Computed values

In4 on S-deficient monolayer MoS2 (freestanding, one S vacancy per 16 top S sites), energetically preferred 3D or upright adsorption geometry by r²SCAN+rVV10 => shortest In-In distance within the cluster 2.95 Å, shortest distance to a surface S atom 2.77 Å, net Bader charge on the cluster 1.59 e, net Hirshfeld spin moment on the cluster 0.0 μB, adhesion energy against the free cluster frozen in this shape (positive if bound) 4.50 eV